DFT results

r²SCAN gives Ba2PbOsO6 (P-1) a volume per atom of 15.9 Å^3/atom.

r2SCAN+rVV10 gives Tl2Ac2ZrSe6 (C2/m) an avg. Bader vol. (Tl) of 32.6 Å^3, an avg. Bader vol. (Ac) of 25.9 Å^3, an avg. Bader vol. (Zr) of 13.9 Å^3 and an avg. Bader vol. (Se) of 37.6 Å^3.

r²SCAN gives CrRuIr2 (Pmm2) a single-crystal elastic constant C11 of 589 GPa, a single-crystal elastic constant C12 of 128 GPa, a single-crystal elastic constant C13 of 168 GPa, a single-crystal elastic constant C22 of 548 GPa, a single-crystal elastic constant C23 of 154 GPa and a single-crystal elastic constant C33 of 582 GPa.

r²SCAN gives TiCoIn (Cmcm) a plasma frequency ω_p of 4.05 eV, a v_F,rms of 5.36 ×10⁵ m/s, a ρ·λ of 17.1 ×10⁻¹⁶ Ω m², a plasma frequency along the direction where it is lowest of 2.09 eV, a largest principal plasma frequency of 4.76 eV and a resistivity scaling figure of merit ρλ for the best axis of 12.4 ×10⁻¹⁶ Ω m².

r²SCAN gives LaIr4Ge2 (P4_2/mnm) a CIE L* of 78, a color coordinate a* of -1, a b* of -1 and a C* (CIELAB color) of 1.

r2SCAN shifted to the HSE06 gap gives Rb2Pt(H2O2)(CN)4 (C2/c) a refractive index at 589 nm normal to the bc plane of 1.81, a RI at 589 nm (along b) of 1.81 and a refractive index at 589 nm for light polarized along c of 2.07.

r²SCAN predicts that LaCrAl5 (P4/mmm) has an aluminum 3p occupation number per atom of 2.0 and an occupied Al 3p band centre relative to E_F of -2.84 eV.

r²SCAN gives Sr3Pt3In (C2/m) a formation energy per atom of -0.86 eV/atom.

r²SCAN predicts that SrRh4Sn2 (P4_2/mnm) has a rhodium 4d occupation number per atom of 8.4, an occupied Rh 4d band centre relative to E_F of -2.39 eV, a tin 5s occupation number per atom of 1.4, an occupied Sn 5s band centre relative to E_F of -7.95 eV, a tin 5p occupation number per atom of 2.8 and an occupied Sn 5p band centre relative to E_F of -3.07 eV.

r2SCAN+rVV10 predicts that C14H10N4 (P-1) has a DOS effective mass m_d* of the conduction band of 1.9 m_e, an effective density of states at the conduction band edge at 300 K of 6.5e+19 cm^-3, an energy distance from the lowest conduction band to the next of 0.67 eV, a hole effective mass of 2.7 m_e, a hole density-of-states effective mass of 5.2 m_e and a VB effective density of states at 300 K of 3e+20 cm^-3.

HSE06 gives LiBaLuSe3 (Cmcm) a calculated bandgap of 2.24 eV.

r2SCAN+rVV10 shifted to the HSE06 gap predicts that C22H20CoN6O10 (P-1) has a zero-frequency electronic refractive index of 1.75, an optical dielectric constant of 3.06, a n(589 nm) of 1.79, an optical birefringence (λ → ∞) of 0.492, a Δn at 589 nm of 0.549 and an Abbe coefficient of 25.

r²SCAN predicts that BaNi8As4 (I4/m) has a bulk modulus B_0 of 129 GPa.

r2SCAN+rVV10 gives SrCaZnSbAs (Cmc2_1) an energy above hull (E_hull) of 73 meV per atom, an E_coh per atom of 3.37 eV/atom, a D_calc of 4.70 g/cm³ and a formation energy with SOC of -1.027 eV/atom.

r2SCAN+SOC gives CsLiY2O4 (Cmcm) a SOC-induced valence-band spin splitting of 0.00 meV, a VB spin-splitting coefficient α of 0.00 eV Å, a conduction band spin-splitting energy of 0.00 meV and a coefficient α of the linear-in-k spin splitting in the conduction band of 0.00 eV Å.

r2SCAN+U predicts that NiAlAtO6 (P4_2nm) has a DOS effective mass m_d* of the conduction band of 0.31 m_e, an effective density of states at the conduction band edge at 300 K of 4.4e+18 cm^-3, an energy difference from the first conduction band to the next with the same spin of 0.93 eV, a hole effective mass of 11 m_e, a hole density-of-states effective mass of 12 m_e and a VB effective density of states at 300 K of 1e+21 cm^-3.